Simulation summary

C vacancy near the interface of SiO2 on 4H-SiC(11-20), site coordinated to 4 Si in the 4H-SiC layer, at a distance of 3.8 Å from interface 2 by TASK (remark: one site in one model; shallow levels aren't counted; includes a wider rearrangement of the stack; the carrier is trapped on other atoms nearby) -> favored charge state with the Fermi energy at the 4H-SiC VBM 2 e, thermodynamically stable charge state with the Fermi level at the 4H-SiC CBM -2 e
adlayer of Cp on Si-terminated TaSi₂(101̄2), simulation cell of 2.04 nm² in the surface plane by rev-vdW-DF2 -> work function Φ at 2.0 nm⁻² 4.11 eV, adsorbate Bader charge, averaged over the adlayer, at 2.0 adsorbates/nm² -0.64 e, work function Φ at 2.9 nm⁻² 4.04 eV, adsorbate Bader charge, averaged over the adlayer, at 2.9 adsorbates/nm² -0.73 e, work function Φ at 3.4 nm⁻² 4.12 eV, adsorbate Bader charge, averaged over the adlayer, at 3.4 adsorbates/nm² -0.63 e
cubic yttrium(III) oxide in #206, vacancy on the yttrium sublattice (VY), charge +2, spin 3/2, on the Y site with 6 O at a mean 2.28 Å, about C2 symmetry, nucleus: Y with 6 O at 2.23 to 2.32 Å, 2.28 Å from the atom with the most spin, mean of 2 alike by PBEsol on HSE06 geometries (remark: the state is in doubt; the ground state is unsure) -> spin-up minus spin-down electron count in the atom's Voronoi cell -0.004 electrons
reduced-density amorphous InGaZnO₄ (ρ = 5.53 g cm⁻³), O atom (bonded to 1 In and 2 Ga; 3.88 Å from the defect) at an O vacancy (charge 0; the missing O was bonded to 3 In and 1 Zn; nearest metals In at 1.7 Å, Zn at 2.0 Å, In at 2.5 Å, In at 2.9 Å and In at 2.9 Å) by r²SCAN (remark: such values missed their lab check; a learned potential made the glass) -> C_Q(¹⁷O) 6.07 MHz, quadrupolar asymmetry 0.26
GaN (gallium(III) nitride), nitrogen-site arsenic (AsN), total magnetization (μB): 1 for q = +1, 0 for q = 0 by DD-r2SCAN -> donor level (+/0) above Ev 0.60 eV, donor ionization energy (+/0) 3.09 eV [experiment: GaN (P63mc): defect level above the valence band 0.6 eV (for As, donor-like state, approximate value)]
the gas-phase reaction Ru(cyclo[CHCHCHCHN])(EtCp) + Si(OH)(OSiH3)3 → Ru(EtCp)(OH) + Si(OSiH3)3(cyclo[NCHCHCHCH]), second reactant: a molecular model of a lone silanol; surface modeled: silica by transition-state theory with Eckart tunneling on r2SCAN-D4//ωB97X-D3(BJ) (remark: not checked against measurements; in ωB97M-V at 300 °C it's limited by the products' separation, so only an upper bound) -> log10 rate constant (cm3 molecule-1 s-1, 100 °C, high-P limit) -37.4, log10 rate constant (cm3 molecule-1 s-1, 200 °C, high-P limit) -31.3, log10 rate constant (cm3 molecule-1 s-1, 300 °C, high-P limit) -27.4, log10 rate constant (cm3 molecule-1 s-1, 400 °C, high-P limit) -24.7
the reaction HBr* + O* → OH* + Br* on Mo(321) by rev-vdW-DF2 -> Br-H separation at the saddle point for the dissociating bond 1.47 Å, hydrogen-oxygen distance in the activated complex (bond being formed) 2.30 Å, imaginary frequency of the transition state (magnitude, rigid slab) 30 cm^-1, net QTAIM charge on the adsorbate in the transition state -1.01 e, zero-point energy correction to the forward activation energy 0.01 eV
pristine Ru(0001), full inhibitor layer of HCOOH (bound by HCOOH → CHO2* + ½ H2), 7.6 molecules per nm² in a 1.57 nm² surface cell by r2SCAN+rVV10 (remark: this method missed its lab check on layers' densities and losses) -> layer-averaged reaction energy per molecule -1.63 eV, reaction energy for reinstating the most weakly bound molecule in the layer -1.35 eV
the gas-phase dissociation Si(O)MeF⁺ → SiOF + CH3⁺ by ωB97M-V//ωB97X-D3(BJ) (remark: not checked against measurements) -> reaction energy for dissociation at 0 K 3.14 eV
hexafluorobutadiene adsorbed on TiN(111), with a full layer of O in the places of the next N, molecular adsorption, coverage 1.08 nm⁻² by r2SCAN+rVV10 (remark: not checked against measurements; an idealized termination) -> adsorption energy (negative if bound) -0.56 eV
Al(N(CH₃)₂)* → Al* + N(CH₃)₂* on Al-terminated Al₃Ti(110) by harmonic transition-state theory on optB88-vdW//rev-vdW-DF2 (remark: the same calculation in rev-vdW-DF2 missed its lab check on barriers) -> log10(k1/s⁻¹), forward step, T = 200 °C 7.1, log10(k1/s⁻¹), forward step, T = 300 °C 8.2, log10(k1/s⁻¹), forward step, T = 400 °C 9.0, log10 of the reverse rate constant in s⁻¹ at 300 °C, per site at unit coverages 6.5
gas-phase ion-pair formation e⁻ + MoCpCl(CO)3 → MoCp(CO)3⁺ + Cl⁻ + e⁻ by PBE0-D3(BJ)//ωB97X-D3(BJ) (remark: not checked against measurements) -> thermochemical onset at 0 K 6.92 eV
CdTe (cadmium(II) telluride) in #216, Be substituting for Cd at the (111) coherent twin boundary, twinned by rotation, not reflection, net charge 0 by PBEsol on r2SCAN geometries (remark: not checked against measurements) -> E_seg at the site nearest the fault plane, negative for binding 0.019 eV, E_seg at the most stable site near the fault, negative for binding -0.005 eV
Co(0001), with a full layer of H in fcc hollows, reaction BuSH → SBu* + H* (by S-H scission; BuSH = butanethiol), 0.84 nm² cell by RPBE//r2SCAN+rVV10 (remark: r2SCAN+rVV10 missed its lab check on barriers) -> reaction barrier from the adsorbed state 1.34 eV, ΔE‡ relative to the separated reactants 1.66 eV
Sc-substituted wurtzite GaN (50% of all cation sites) with neighboring c-plane cation layers filled one by one, no external stress, supercell composition Ga₂₄Sc₂₄N₄₈, one polar domain by PBEsol (remark: the same calculation in r2SCAN+rVV10 missed its lab check) -> piezoelectric tensor component d33 9.4 pm/V, piezoelectric tensor component d31 -4.0 pm/V, piezoelectric tensor component d15 -5.5 pm/V, d33,f (clamped film, along c) 5.34 pm/V
gaseous P(SiH3)3⁻, doublet, anion of: tris(silyl)phosphine by ωB97X-D3(BJ) (remark: the ion is at best metastable) -> net atomic charge of phosphorus in the Hirshfeld scheme -0.32 e, least positive Hirshfeld charge on one silyl ligand -0.38 e, most positive Hirshfeld charge on one silyl ligand -0.16 e, net Hirshfeld spin population at the P site 0.28, lowest Hirshfeld spin population on one silyl ligand 0.07, highest Hirshfeld spin population on one silyl ligand 0.58